First-principles data

[LDA] Ge3C in P-3m1: average volume per atom = 17 Å^3/atom
[r²SCAN] Ga2B2As3Sb in R3m: c33 = 214.9 GPa, c44 = 56.22 GPa, isotropic Poisson ratio (VRH) = 0.208, theoretical Vickers hardness (H_v, empirical model) = 9.701 GPa, speed of sound (longitudinal, polycrystalline) = 5.647 km/s, transverse sound velocity v_t of the polycrystalline aggregate = 3.430 km/s
[MS-B86bl] Ti2AlN in P63/mmc, +0.5% biaxial strain in the (0001) plane: density of states N(E) averaged over approximately E_F ± 0.2 eV = 0.447 states/eV per atom, ΔE vs. the undeformed cell = 0.642 meV per atom, average in-plane stress (σ_xx + σ_yy)/2 (tensile > 0) = 1.646 GPa
[HSE06] MgCd5S4Se2 in Cm: formation energy = -0.9 eV/atom
[SevenNet-l3i5 (machine-learned potential)] GaAl3Sb3As in Pmm2 (remark: without LO-TO splitting): maximum zone-center phonon frequency (no LO-TO splitting) = 303 cm-1
[r²SCAN] NaFe2IO6 in R3: formation energy = -1.2 eV/atom
[LDA] Sr2ScSbO6 in Fm-3m: bulk elastic modulus = 171 GPa
[r²SCAN] SrLi2Al3 in P6/mmm: formation energy = -0.2 eV/atom